Simulation summary

Se2Te4Ti3 (P-3m1, #164) | rVV10 | volume: 26.0 Å³/atom
GaInTe2 (I222, #23), at 0.5 GPa | hybrid DFT (HSE06) | calculated band gap: 0.39 eV